DFT results

Q: What does PBE+D3(BJ) give for a sheet of AuBiAsCl (R3m) (4 layers)?
A: The nearest-neighbor distance averaged over all atoms is 2.764 Å, the thickness excluding van der Waals radii is 28.59 Å and the average layer spacing d_avg is 7.806 Å.

Task: estimate the PBEsol result for the (11-20) trigonal CoAgCu surface (P3m1) (thickness t = 4.0 Å) (remark: not the ground state).
Answer: nearest-neighbor distance averaged over all atoms 2.434 Å, slab thickness d between the centres of the outermost atoms 2.922 Å and smallest interatomic separation 2.097 Å

Task: estimate the r2SCAN result for the (10-10) surface of ZrOs2 (P63/mmc) (4.5 Å film).
Answer: nearest-neighbor distance averaged over all atoms 2.629 Å, slab thickness d between the centres of the outermost atoms 3.104 Å and smallest interatomic separation 2.410 Å

Q: What does PBE+D3(BJ) give for a sheet of orthorhombic ordered W0.5Mo0.5Te2 (Pmn21) (2-layer stack)?
A: The nearest-neighbor distance averaged over all atoms is 2.740 Å, the thickness excluding van der Waals radii is 10.98 Å and the average layer spacing d_avg is 6.825 Å.

Q: What does r2SCAN give for the (11-20) rhombohedral ordered Ta0.5Nb0.5C surface (R-3m) (thickness t = 4.7 Å)?
A: The nearest-neighbor distance averaged over all atoms is 2.169 Å, the slab thickness d between the centres of the outermost atoms is 3.170 Å and the smallest interatomic separation is 2.114 Å.

Q: What does PBE give for the (11-20) rhombohedral InGaAsBi surface (R3m) (thickness t = 4.5 Å)?
A: The nearest-neighbor distance averaged over all atoms is 2.579 Å, the slab thickness d between the centres of the outermost atoms is 3.060 Å and the smallest interatomic separation is 2.475 Å.

Q: What does PBEsol give for the (010) orthorhombic TiVSi4 surface (Amm2) (thickness t = 3.5 Å)?
A: The nearest-neighbor distance averaged over all atoms is 2.442 Å, the slab thickness d between the centres of the outermost atoms is 2.714 Å and the smallest interatomic separation is 2.378 Å.

Q: What does PBE give for the (100) monoclinic NbReSi4 surface (C2/m) (thickness t = 7.9 Å)?
A: The nearest-neighbor distance averaged over all atoms is 2.537 Å, the slab thickness d between the centres of the outermost atoms is 6.715 Å and the smallest interatomic separation is 2.486 Å.

Task: estimate the PBE result for the (0001) dhcp cobalt metal surface (thickness t = 6.1 Å).
Answer: nearest-neighbor distance averaged over all atoms 2.444 Å, slab thickness d between the centres of the outermost atoms 3.954 Å and smallest interatomic separation 2.444 Å

Task: estimate the PBEsol result for the (11-20) rhombohedral CrZnTe2 surface (R-3m) (thickness t = 5.9 Å) (remark: not the ground state).
Answer: nearest-neighbor distance averaged over all atoms 2.732 Å, slab thickness d between the centres of the outermost atoms 3.867 Å and smallest interatomic separation 2.681 Å

Q: What does PBE+D3(BJ) give for a sheet of hexagonal bismuth tellurium chloride (P63mc) (4-layer stack)?
A: The nearest-neighbor distance averaged over all atoms is 2.973 Å, the thickness excluding van der Waals radii is 22.17 Å and the average layer spacing d_avg is 6.259 Å.

Q: What does PBE give for the (11-20) surface of wurtzite GaAs (P63mc) (12.2 Å film)?
A: The nearest-neighbor distance averaged over all atoms is 2.474 Å, the slab thickness d between the centres of the outermost atoms is 10.59 Å and the smallest interatomic separation is 2.445 Å.